{"formula": "(201)-oriented Ba3In2P4 surface", "sg": "C2/c, no. 15", "xc": "DFT-r2SCAN", "surface energy σ [J/m2]": 0.55}
{"formula": "(20-1)-oriented InGeO3 surface", "sg": "C2/m, no. 12", "xc": "DFT-r2SCAN", "surface energy σ [J/m2]": 0.91}